r²SCAN + transition-state theory run on hydrogen interstitial (H_i) in amorphous In-Mg oxide with In:Mg = 5:1, 145-atom supercell, sample 4 (remark: a learned potential made the glass; not checked against measurements) finished: proton/deuteron diffusivity ratio (100 °C) = 2.7, proton/deuteron diffusivity ratio (200 °C) = 2.2, proton/deuteron diffusivity ratio (300 °C) = 2.0, proton/deuteron diffusivity ratio (400 °C) = 1.8
r²SCAN + transition-state theory run on interstitial hydrogen in amorphous indium gallium zinc oxide (In:Ga:Zn = 4:2:3), 168-atom supercell, sample 3 (remark: a learned potential made the glass; not checked against measurements) finished: proton/deuteron diffusivity ratio (100 °C) = 2.3, proton/deuteron diffusivity ratio (200 °C) = 2.0, proton/deuteron diffusivity ratio (300 °C) = 1.8
r²SCAN + transition-state theory run on hydrogen interstitial (H_i) in amorphous Ga-Zn oxide with Ga:Zn = 1:1, 162-atom supercell, sample 4 (remark: a learned potential made the glass; not checked against measurements) finished: proton/deuteron diffusivity ratio (100 °C) = 2.1, proton/deuteron diffusivity ratio (200 °C) = 2.0
r²SCAN + transition-state theory run on hydrogen interstitial (H_i) in amorphous In-Ti oxide with In:Ti = 5:1, 155-atom supercell, sample 1 (remark: a learned potential made the glass; not checked against measurements) finished: proton/deuteron diffusivity ratio (100 °C) = 4.0, proton/deuteron diffusivity ratio (200 °C) = 2.7, proton/deuteron diffusivity ratio (300 °C) = 2.3, proton/deuteron diffusivity ratio (400 °C) = 2.0